1. RuTi in Pm-3m, Ta migration by the vacancy mechanism, on Ti's site, paired with a vacancy of Ti: RPBE on r2SCAN geometries (remark: the same calculation in r2SCAN missed its lab check) Q at fixed vacancy concentration 3.03 eV
2. Si2Ta in P6222, Hf diffusion via vacancies, on Ta's site, paired with a vacancy of Ta: PBEsol on r2SCAN geometries (remark: the same calculation in r2SCAN missed its lab check; an upper bound) Q at fixed vacancy concentration 5.59 eV
3. ZrSi2 in Cmcm, Be migration by the vacancy mechanism, on Si's site, paired with a vacancy of Si, axes c < a < b: DFT (r2SCAN) (remark: this method missed its lab check) Q at fixed vacancy concentration 1.62 eV
4. TaC in Fm-3m, La migration by the vacancy mechanism, on Ta's site, paired with a vacancy of Ta: DFT (r2SCAN) (remark: this method missed its lab check) Q at fixed vacancy concentration 4.86 eV
5. IrO2 in P42/mnm, Ca diffusion via vacancies, on Ir's site, paired with a vacancy of Ir: DFT (r2SCAN) (remark: this method missed its lab check; a structure wasn't relaxed in its final electronic state) Q at fixed vacancy concentration 4.64 eV
6. Ni3Si in Pm-3m, Bi diffusion via vacancies, starting from Bi on Ni's site and a vacancy of Ni, whose lowest pair has Bi moved to Si's site: RPBE on r2SCAN geometries (remark: the same calculation in r2SCAN missed its lab check; an upper bound) Q at fixed vacancy concentration 0.47 eV
7. AlNi in Pm-3m, La diffusion via vacancies, on Ni's site, paired with a vacancy of Ni: DFT (r2SCAN) (remark: this method missed its lab check; may not be converged with the cell's size) Q at fixed vacancy concentration 1.50 eV
8. IrSi in Pnma, Li diffusion via vacancies, on Si's site, paired with a vacancy of Si, axes b < a < c: DFT (r2SCAN) (remark: this method missed its lab check) Q at fixed vacancy concentration 0.64 eV
9. NV in P-6m2, Rh diffusion via vacancies, on N's site, paired with a vacancy of N: RPBE on r2SCAN geometries (remark: the same calculation in r2SCAN missed its lab check; may not be converged with the cell's size; an upper bound) Q at fixed vacancy concentration 2.21 eV
10. RhAl in Pm-3m, Ni migration by the vacancy mechanism, on Al's site, paired with a vacancy of Al: optB86b-vdW on r2SCAN geometries (remark: the same calculation in r2SCAN missed its lab check) Q at fixed vacancy concentration 2.89 eV
11. SiTi in Pnma, Au diffusion via vacancies, on Ti's site, paired with a vacancy of Ti, axes b < c < a: RPBE on r2SCAN geometries (remark: the same calculation in r2SCAN missed its lab check) Q at fixed vacancy concentration 2.59 eV
12. CTi in Fm-3m, Ca diffusion via vacancies, on Ti's site, paired with a vacancy of Ti: RPBE on r2SCAN geometries (remark: the same calculation in r2SCAN missed its lab check; an upper bound; a lower path may be missing) Q at fixed vacancy concentration 2.64 eV
13. RuAl in Pm-3m, K migration by the vacancy mechanism, on Al's site, paired with a vacancy of Al: DFT (r2SCAN) (remark: this method missed its lab check; a structure wasn't relaxed in its final electronic state; a lower path may be missing; the vacancy wasn't relaxed in its final electronic state) Q at fixed vacancy concentration 1.80 eV
14. NTi in Fm-3m, Hf diffusion via vacancies, on Ti's site, paired with a vacancy of Ti: RPBE on r2SCAN geometries (remark: the same calculation in r2SCAN missed its lab check) Q at fixed vacancy concentration 4.24 eV
15. NTi2 in P42/mnm, Bi diffusion via vacancies, on Ti's site, paired with a vacancy of Ti: optB86b-vdW on r2SCAN geometries (remark: the same calculation in r2SCAN missed its lab check) Q at fixed vacancy concentration 0.06 eV
16. Al3Ni2 in P-3m1, Os diffusion via vacancies, on Ni's site, paired with a vacancy of Ni: RPBE on r2SCAN geometries (remark: the same calculation in r2SCAN missed its lab check) Q at fixed vacancy concentration 2.70 eV